First-principles data

Compound  Symmetry  Method  Mean atomic volume [Å3/atom]
ZrNb4VN6  R3, #146  vdW-DF2  11
InGa4N5  Imm2, #44  PET-OMat-S (machine-learned potential)  13
TiCo5  P-62m  PET-OMat-S (machine-learned potential)  11
MgPt6Sn  P4/mmm  MACE-MPA-0 (machine-learned potential)  16
La6LuScO2  Fm-3m, #225  rMS-RPBEl  27
Na2Li2CaP2  R-3m, #166  PBEsol  19
CsRbTe  F-43m  PBEsol  53
Hg4Se3S  P-43m, #215  Stillinger-Weber (force field)  27